First-principles data

Crystal & Space group & Method & Result \\
\hline
orthorhombic Ni$_2$Ir$_3$Zn$_3$ & Cmmm, orthorhombic & DFT-r2SCAN & shear modulus 69 GPa; Young's modulus 188 GPa \\
Mg2SnGeAs4 & I-42m & HSE06+D3 & theoretical band gap 0.68 eV \\
orthorhombic RbCuSe & Pnma, orthorhombic & r²SCAN+rVV10 & density 4.40 g/cm³; energy above competing phases 42 meV/atom; cohesive energy 3.31 eV/atom \\
triclinic In$_{17}$RuMo$_2$SbO$_{36}$ & P1, triclinic & DFT-r2SCAN & bulk modulus 175 GPa \\